regular germanium-germanium bond close to the Ge(001)/nitrided GeO<sub>2</sub> interface, z = 0.1 Å into a-GeO<sub>2</sub> (z = 0 at interface 2), bonding neighbors: 3 Ge, 1 O
functional: TASK
remark: one site in one model; one charge is only metastable; the same calculation in HSE06 missed its lab check
thermodynamic charge-state transition energy (0/-2) from the top of the germanium valence band: 1.08 eV